Within PET-OMat-S+D3(BJ) (machine-learned potential), Sc3Ga2N5 [I4/mmm] (-2.4% biaxial strain in the (001) plane) is found to have an energy difference ΔE with respect to the unstrained lattice of 16.53 meV per atom and an average of the two in-plane principal stresses (tension taken as positive) of -11.02 GPa.
Zr3GeO8 [I-42m] (+1.6% biaxial strain in the (001) plane) was studied in rigid-ion Morse (force field), where its energy difference ΔE with respect to the unstrained lattice equals 10.59 meV per atom and its average of the two in-plane principal stresses (tension taken as positive) equals 9.298 GPa.
Within MACE-MPA-0 (machine-learned potential), PbSnNb2O6 [P4/mmm] (+1.6% biaxial strain in the (100) plane) is found to have an energy difference ΔE with respect to the unstrained lattice of 6.013 meV per atom and an average of the two in-plane principal stresses (tension taken as positive) of 4.303 GPa.
tetragonal lead(II) titanate [P4mm] (-0.75% uniaxial strain along [110]) was studied in revPBE, where its energy difference ΔE with respect to the unstrained lattice equals 0.433 meV per atom and its axial stress under uniaxial loading (tensile positive) equals -1.254 GPa.
Ru2HgSi [P4/mmm] (-2.4% uniaxial strain along [110]) was studied in PET-MAD-S 1.6 (machine-learned potential), where its energy difference ΔE with respect to the unstrained lattice equals 4.687 meV per atom and its axial stress under uniaxial loading (tensile positive) equals -4.367 GPa.
Ge2Bi2Te5 [Cm] (-2.4% biaxial strain in the (001) plane, other dimensions held) was studied in PET-OMat-S (machine-learned potential), where its energy difference ΔE with respect to the unstrained lattice equals 10.16 meV per atom and its average of the two in-plane principal stresses (tension taken as positive) equals -2.082 GPa.
Si3C2Ge [Imm2] (-1.5% biaxial strain in the (001) plane) was studied in PET-OMat-S (machine-learned potential), where its energy difference ΔE with respect to the unstrained lattice equals 5.022 meV per atom and its average of the two in-plane principal stresses (tension taken as positive) equals -4.003 GPa.
Nb2CN [P4/mmm] (+4.5% uniaxial strain along [100]) was studied in PET-OMat-S (machine-learned potential), where its energy difference ΔE with respect to the unstrained lattice equals 18.20 meV per atom and its axial stress under uniaxial loading (tensile positive) equals 11.29 GPa.